DFT results

## Ba4MnFeTa2O12 (P42/mmc)
r²SCAN results
formation enthalpy: -3.0 eV atom⁻¹

## W2O2I3 (#12), no spin
r²SCAN+rVV10 results
formation enthalpy: -0.9 eV atom⁻¹